GaNpSn2Br8 (P2/m, monoclinic), 119Sn Mössbauer spectrum; r2SCAN; isomeric shift of Sn referred to CaSnO3 or SnO2: 4.19 mm/s; ΔEQ(Sn): 0.31 mm/s; EFG tensor eigenvalue Vzz for Sn: -3.77 ×10²¹ V/m²; tin electric field gradient (EFG) asymmetry parameter: 0.22